SnP2S6 (R3)
functional: r²SCAN+rVV10
Vzz(Sn): -1.59 ×10²¹ V/m²
quadrupole asymmetry parameter for tin: 0.00

FeRuP (Pnma)
functional: r²SCAN
Vzz(Fe): 2.57 ×10²¹ V/m²
quadrupole asymmetry parameter for iron: 0.93
Vzz(Ru): -4.42 ×10²¹ V/m²
quadrupole asymmetry parameter for ruthenium: 0.86
Ru quadrupolar coupling magnitude: 49.2 MHz
highest zero-field quadrupole resonance frequency of the Ru nuclei: 13.3 MHz

Cu2MnTi3S8 (R-3m)
functional: r²SCAN
Vzz(Cu): 0.71 ×10²¹ V/m²
quadrupole asymmetry parameter for copper: 0.00
Cu quadrupolar coupling magnitude: 3.78 MHz
highest zero-field quadrupole resonance frequency of the Cu nuclei: 1.89 MHz
Vzz(Mn): -0.52 ×10²¹ V/m²
quadrupole asymmetry parameter for manganese: 0.00

CaScIrO6 (P-31c)
functional: r²SCAN
Vzz(Ca): -0.38 ×10²¹ V/m²
quadrupole asymmetry parameter for calcium: 0.00
Ca quadrupolar coupling magnitude: 0.377 MHz
highest zero-field quadrupole resonance frequency of the Ca nuclei: 0.081 MHz
Vzz(Sc): 1.52 ×10²¹ V/m²
quadrupole asymmetry parameter for scandium: 0.00